DFT results

compound; space group; system; method; remark; result
TaNiB2; Pnma; DFT-r2SCAN optimised structure, b0 < a0 < c0; LAK + Boltzmann transport with a constant mean free path; "the same calculation in r2SCAN missed its lab check; a component's sign depends on the scattering that is assumed; so anisotropic that a polycrystal's value can lie far from the mean"; "normal Hall coefficient at 295 K (low field along a, negative for n-type conduction) 4.45 ×10⁻¹⁰ m³/C; ordinary Hall coefficient R0 at 295 K in a weak field parallel to b (negative for electron-like carriers) 11.1 ×10⁻¹⁰ m³/C; initial slope dρ_H/dB of the ordinary Hall resistivity at 295 K for B ∥ c (negative if electron-like) 0.662 ×10⁻¹⁰ m³/C; low-field ordinary Hall constant at 295 K, averaged over field directions (positive if hole-like) 5.42 ×10⁻¹⁰ m³/C"
LaNiSn2; Cmcm; r²SCAN meta-GGA geometry, axes labelled b, c, a from longest to shortest; LAK + Boltzmann transport with a constant relaxation time; the same calculation in r2SCAN missed its lab check on Hall coefficients for a constant mean free path; "normal Hall coefficient at 295 K (low field along a, negative for n-type conduction) 7.68 ×10⁻¹⁰ m³/C; ordinary Hall coefficient R0 at 295 K in a weak field parallel to b (negative for electron-like carriers) 0.666 ×10⁻¹⁰ m³/C; initial slope dρ_H/dB of the ordinary Hall resistivity at 295 K for B ∥ c (negative if electron-like) 2.18 ×10⁻¹⁰ m³/C; low-field ordinary Hall constant at 295 K, averaged over field directions (positive if hole-like) 3.51 ×10⁻¹⁰ m³/C"
LuNi2Ge2; I4/mmm; r2SCAN lattice parameters and atomic positions; HSE06 + Boltzmann transport with a constant mean free path; "the same calculation in r2SCAN missed its lab check; the mean Hall coefficient's sign depends on the scattering that is assumed"; "normal Hall coefficient at 295 K (low field along a, negative for n-type conduction) 0.452 ×10⁻¹⁰ m³/C; initial slope dρ_H/dB of the ordinary Hall resistivity at 295 K for B ∥ c (negative if electron-like) -0.780 ×10⁻¹⁰ m³/C; low-field ordinary Hall constant at 295 K, averaged over field directions (positive if hole-like) 0.042 ×10⁻¹⁰ m³/C"
BaNi12B6; R-3m; r2SCAN lattice parameters and atomic positions; r2SCAN + Boltzmann transport with a constant mean free path; "this method missed its lab check; a component's sign depends on the scattering that is assumed; the bands' parts of the mean Hall coefficient nearly cancel, so unequal scattering could change even its sign"; "normal Hall coefficient at 295 K (low field along a, negative for n-type conduction) -1.68 ×10⁻¹⁰ m³/C; initial slope dρ_H/dB of the ordinary Hall resistivity at 295 K for B ∥ c (negative if electron-like) 0.508 ×10⁻¹⁰ m³/C; low-field ordinary Hall constant at 295 K, averaged over field directions (positive if hole-like) -0.950 ×10⁻¹⁰ m³/C"